crystal  space group  case  theory  remark  result
Li/Al co-substituted ZnO in the layered hexagonal phase, kept flat, with cation-site fractions of 4.17% and 4.17%, respectively  -  stress-free, one quasi-random Zn44Li2Al2O48 cell  r2SCAN+rVV10  not checked against measurements  lattice constant a 3.400 Å; lattice constant c 4.421 Å
a 4-atom Mo cluster on bare β-Si3N4(0001)  -  lowest form found, unreacted with the surface  rev-vdW-DF2  the same calculation in r2SCAN+rVV10 missed its lab check; an atom lies within the surface; includes a change of depth between the clusters; the intact adatom is only metastable; the surface is metastable, as it has a lower form  energy to detach one atom as an isolated adatom -0.08 eV
amorphous oxide of Ga and Zn in the atomic ratio 5:1  -  O atom (bonded to 1 Ga and 2 Zn; 3.33 Å from the defect) at an O vacancy (charge 0; the missing O was bonded to 2 Ga and 1 Zn; nearest metals Ga at 1.2 Å, Ga at 1.6 Å, Zn at 2.5 Å, Ga at 3.1 Å and Ga at 3.3 Å)  HSE06 on r2SCAN geometries  such values missed their lab check; a learned potential made the glass  quadrupole coupling C_Q of ¹⁷O 5.19 MHz
Zr at a Σ = 13 (431)[-111] symmetric tilt GB in face-centred cubic Cu  -  substituting for Cu 3.1 Å from the boundary plane, one solute atom per 0.98 nm²  r²SCAN  this method missed its lab check  segregation energy from a substitutional site in bulk Cu (negative if bound) -0.78 eV
Al7BN8  Cm  Co_Al, an ordered alloy, on the 4b site with 4 N neighbours at a mean 1.90 Å  HSE06  less sure for a partly filled d or f shell; the host's gap may be too narrow; this method missed its lab check  transition level above valence band (-1/-2) 4.71 eV; transition level below conduction band (-1/-2) 0.34 eV
ferroelectric orthorhombic (Pca2_1) HfO2(111) sandwiched between short-circuited Ag(111) electrodes  -  6 cation planes thick, fcc Ag strained to fit the film, abrupt single-domain model, polarization counted from cubic fluorite  LDA on r2SCAN+rVV10 geometries  not checked against measurements; the electrode is strained by up to 7.0%; an electrode reconstructed  out-of-plane electric field in the film (negative if it opposes the polarization) -4.0 MV/cm
adsorbate-free Si(001)-(2x1)  -  band of the Ge-H stretch of GeH bonded to three Si (one mode per cell) at the reacting site after the step NH3(g) → NH2* + H* (at neighbouring atoms of two dimers in one row (bare Ge and bare Ge)), 2.4 nm² cell  r2SCAN+rVV10  the product may have lower forms  harmonic wavenumber 2104 cm-1; anharmonic wavenumber (Morse estimate) 2024 cm-1; harmonic wavenumber with D in place of H 1498 cm-1
Ge vacancy near the SiO2/strained Si0.75Ge0.25(110) interface (in-plane lattice parameter of Si)  -  6.8 Å into the Si0.75Ge0.25 from interface 1, at a site bonded to 1 Ge + 3 Si  TASK  one site in one model; shallow levels aren't counted; a nearby site is lower; a lower state of another sort isn't counted  stable charge with the Fermi level at the VBM of Si0.75Ge0.25 0.00 e; stable charge with the Fermi level at the CBM of Si0.75Ge0.25 -2 e